defect chalcopyrite ZnGa2S4 (I-4) | r²SCAN | optical dielectric constant 5.51 | ionic dielectric constant ε_ion 3.08 | refraction index 2.35 | refractive index anisotropy (Δn) 0.022 | reflectivity below the band gap 0.162 | electronic part of the polarisability (α_el) 21.0 Å³ per formula unit
Rh₃Ti (No. 221) | r²SCAN | plasma energy ħω_p 6.2 eV | ⟨v_F²⟩^(1/2) 0.50 ×10⁶ m/s | Fermi-level density of states g(E_F) summed over spin 0.82 per eV per atom | λ 0.42 | transport electron-phonon coupling constant 0.43 | phonon energy at 50% of the integrated transport EPC strength λ_tr 21 meV
As₃Ga₅Se₃ (No. 25), at T = 600 K | r²SCAN+rVV10 | upper cut-off frequency enclosing 50% of the integrated spectral thermal conductivity κ(ω) 46 cm⁻¹ | upper cut-off frequency enclosing 90% of the integrated spectral thermal conductivity κ(ω) 107 cm⁻¹
Mg₄SiSn (No. 166) | r²SCAN | average Mg vibrational frequency ω_av 207 cm⁻¹ | average Sn vibrational frequency ω_av 113 cm⁻¹ | average Si vibrational frequency ω_av 228 cm⁻¹
CrH2 (I4/mmm) | r²SCAN (remark: without LO-TO splitting) | ω_max(Γ) 1161 cm⁻¹
IOPr (No. 129) | r²SCAN+rVV10 | rms vibrational amplitude of praseodymium along a single axis at T = 0 K 0.033 Å | rms vibrational amplitude of oxygen along a single axis at T = 0 K 0.055 Å | rms vibrational amplitude of iodine along a single axis at T = 0 K 0.043 Å
AsSSi (No. 2), mobile electrons | r²SCAN + spin-orbit coupling | thermoelectric power at 300 K and a carrier density of 1e+18 cm⁻³ -532 μV/K | thermoelectric power at 300 K and a carrier density of 1e+19 cm⁻³ -335 μV/K | thermoelectric power at 300 K and a carrier density of 1e+20 cm⁻³ -152 μV/K | thermoelectric power at 300 K and a carrier density of 1e+21 cm⁻³ -40 μV/K
Al₂BrITe₂ (No. 8) | r²SCAN | VBM shift per unit temperature at 300 K excluding lattice expansion 0.35 meV/K | zero-point renormalization of the valence band maximum at fixed lattice parameters 55 meV | valence band edge shift at 300 K (fixed lattice) 138 meV
InSbSe (No. 8), at T = 600 K | r²SCAN+rVV10 | lattice thermal conductivity along the a axis 0.46 W m⁻¹ K⁻¹ | b-axis lattice thermal conductivity 3.0 W m⁻¹ K⁻¹ | κ_lat (c axis) 0.90 W m⁻¹ K⁻¹
Ba₄Mn₂O₇ (No. 64) | r²SCAN+U and HSE06 | ν of the strongest IR band 433 cm⁻¹ | intensity of the strongest IR band 2085 km/mol | infrared intensity sum 9919 km/mol | frequency of the highest polar LO mode 631 cm⁻¹
F₆Li₂V (No. 136) | r²SCAN+U | E above hull 0.0 meV/atom | density 3.19 g/cc
Cd₂HgMgSe₄ (No. 121) | r²SCAN+rVV10 | heat capacity per unit mass at constant volume and 298 K 0.249 J/(g K)
chalcopyrite AgInS2 (I-42d) | r²SCAN | phonon free energy at 50 K 30 meV/atom | phonon free energy at 100 K 24 meV/atom | phonon free energy at 200 K 0.0 meV/atom | phonon free energy at 298 K -34 meV/atom | phonon free energy at 600 K -182 meV/atom | phonon free energy at 1000 K -437 meV/atom
CdS₃Zn₂ (No. 9), p-type carriers | r²SCAN + spin-orbit coupling | highest power factor normalised by the relaxation time at 300 K 17 ×10¹⁰ W/(m K² s) | highest power factor normalised by the relaxation time at 600 K 46 ×10¹⁰ W/(m K² s) | highest power factor normalised by the relaxation time at 900 K 73 ×10¹⁰ W/(m K² s)
α-Al₂S₄Zn | r²SCAN | rms vibrational amplitude of zinc along a single axis at T = 0 K 0.045 Å | rms vibrational amplitude of aluminum along a single axis at T = 0 K 0.051 Å | rms vibrational amplitude of sulfur along a single axis at T = 0 K 0.047 Å
Ag₂SSe₃SnSr (No. 1) | r²SCAN and r²SCAN+rVV10 | static ε_r 14.7